When a surface Ru atom (bonded to 9 Ru, and to Ru of the adsorbate; level with the adsorbate-free surface's top heavy atom; one of 3 alike) beside the adsorbed product of the step Ru(EtCp)2 → Ru(EtCp)* + EtCp* on clean Ru(0001) (coverage 0.99 × 10¹⁴ cm⁻²) is calculated with RPBE ΔSCF on r2SCAN+rVV10 geometries (remark: its lab check passed, but had no case like this; the product may have lower forms), the BE(Ru 3d5/2) relative to the Fermi edge with single-line experimental calibration is 279.82 eV and the ΔBE(Ru 3d5/2) vs. the substrate peak is -0.18 eV.